Computed values

DFT (r2SCAN) run on monoclinic AlCrLa2S6 in P21/c finished: hole effective mass at 13° from the c* axis = 0.96 m_0, effective hole mass parallel to b = 2.9 m_0, mh* (13° from a) = 3.1 m_0
DFT (r2SCAN) run on monoclinic BaWO4 (barium tungstate) in P21/m finished: effective hole mass parallel to b = 1.4 m_0, hole effective mass at 4° from the c* axis = 2.5 m_0, mh* (4° from a) = 10 m_0
DFT (r2SCAN) run on Sr3VN3 in Cmcm finished: m*h,∥c = 1.1 m_0
r2SCAN+rVV10 run on SrCaCdP2 in Cmc21 finished: mh* (∥ a) = 0.44 m_0, m*h,∥c = 0.60 m_0, effective hole mass parallel to b = 0.73 m_0
DFT (r2SCAN) run on orthorhombic As2Li2Si in Ibam finished: mh* (∥ a) = 0.74 m_0, m*h,∥c = 0.97 m_0, effective hole mass parallel to b = 1.3 m_0
r2SCAN+U run on triclinic FeGa3La4O12 in P-1 finished: hole effective mass at 9° from the c axis = 1.5 m_0, hole effective mass along a direction 10° from [1−10] = 2.1 m_0, hole effective mass along a direction 6° from [110] = 3.1 m_0
r2SCAN+rVV10 run on monoclinic Cl4F2Rb2Th in C2/m finished: hole effective mass along a direction 20° from [101] = 1.1 m_0, hole effective mass along a direction 19° from [10−1] = 7.4 m_0, effective hole mass parallel to b = 8.7 m_0
DFT (r2SCAN) run on orthorhombic CuKS2Zn in Cmme finished: mh* (∥ a) = 0.66 m_0, effective hole mass parallel to b = 3.5 m_0, m*h,∥c = 3.7 m_0